formula  case  method  mean nearest-neighbour (NN) spacing [Å]  geometric thickness (center to center of the outermost atoms) [Å]  distance from a substituent to the closest unsubstituted atom of the slab [Å]
CdTe  (110) film, about 9 Å thick, with Se for the outermost Te  GGA-PBE  2.703  7.003  2.656